Calculated properties

MACE-MPA-0 (machine-learned potential) predicts that CaHfRu4Ge4 (C2/m) (+1.2% shear strain between [001] and [010]) has an energy relative to the unstrained cell of 0.675 meV/atom and a shear stress of 1.020 GPa.